Simulation summary

Q: What does one-shot HSE06 on r2SCAN+rVV10 orbitals and geometries give for a free-standing ZrO₂ slab (parent phase: monoclinic P21/c, orientation: (1̄11), cation layers: 8) (with 4 H2O taken up on each face per 44 Å² cell) (remark: this method missed its lab check; some molecules are loosely bound and turn easily; sensitive to the arrangement of H; the k-mesh can miss a band edge)?
A: The bulk-based ionization potential (IP) of the surface with higher E_vac is 6.36 eV and the depth of the bulk valence band maximum below the lower of the two surface vacuum levels is 6.31 eV.

Task: estimate the one-shot HSE06 on r2SCAN+rVV10 orbitals and geometries result for a free-standing (100) film of 8 cation layers cut from tetragonal (P42/nmc) HfO2 (indexed on a 3.6 × 3.6 × 5.2 Å cell, 1×2 cell, bare) (remark: not checked against measurements; it may have no barrier to the lower form; only metastable; the k-mesh can miss a band edge).
Answer: ionization energy of the surface with the higher vacuum level 6.94 eV, ionisation potential referenced to the lower of the two faces' vacuum levels 6.47 eV, electron affinity referenced to the higher of the slab's two vacuum levels 2.00 eV, electron affinity relative to the lower of the film's two vacuum levels 1.53 eV and theoretical bandgap (counting any surface states) 4.9 eV

Q: What does r2SCAN+rVV10 give for a freestanding anatase (I41/amd) TiO₂ (101) slab with 6 cation layers (bare) (remark: the same calculation in HSE06 missed its lab check; the k-mesh can miss a band edge)?
A: The ionisation energy I from bulk Ev (mean of top and bottom faces) is 7.74 eV.

Q: What does r2SCAN+rVV10 give for a free-standing (001) film of 6 cation layers cut from monoclinic (P21/c) Hf0.5Zr0.5O2 (Hf and Zr in alternate planes, with 1 × (O replaced by 2 Cl) on each face per 27 Å² cell) (remark: not checked against measurements; the k-mesh can miss a band edge)?
A: The ionization energy of the surface with the higher vacuum level is 8.43 eV, the ionisation potential referenced to the lower of the two faces' vacuum levels is 8.02 eV, the electron affinity referenced to the higher of the slab's two vacuum levels is 4.54 eV, the electron affinity relative to the lower of the film's two vacuum levels is 4.13 eV and the theoretical bandgap (counting any surface states) is 3.9 eV.

Q: What does r2SCAN+rVV10 give for a free-standing (-201) film of 8 cation layers cut from θ (C2/m) Al2O3 (indexed on a 11.8 × 2.9 × 5.6 Å cell, bare) (remark: not checked against measurements; the k-mesh can miss a band edge)?
A: The IP (average of both sides) is 7.93 eV, the average electron affinity (EA) of the top and bottom surfaces is 2.84 eV and the theoretical bandgap (counting any surface states) is 5.1 eV.

Q: What does one-shot HSE06 on r2SCAN+rVV10 orbitals and geometries give for a freestanding rutile-type GeO₂ (P42/mnm) nanosheet with (101) faces and a thickness of 6 cation layers (2×1 cell, with 2 H2O taken up on each face per 46 Å² cell) (remark: this method missed its lab check; sensitive to the arrangement of H; the k-mesh can miss a band edge)?
A: The ionisation energy I from bulk Ev (mean of top and bottom faces) is 8.18 eV.

Task: estimate the one-shot HSE06 on r2SCAN+rVV10 orbitals and geometries result for a free-standing HfO₂ slab (parent phase: monoclinic P21/c, orientation: (1̄11), cation layers: 6) (bare, doped with 2 Dy for Hf and 1 O vacancy per 44 Å² cell, dopants in the outermost cation layer) (remark: not checked against measurements; the k-mesh can miss a band edge; 4f levels left out).
Answer: ionisation energy at the face closer to the dopants 6.51 eV, ionization energy I of the face farther from the dopants 7.60 eV, depth of the conduction band minimum below the vacuum level of the face near the dopants 1.47 eV, electron affinity Eea of the film face away from the dopants 2.56 eV and theoretical bandgap (counting any surface states) 5.0 eV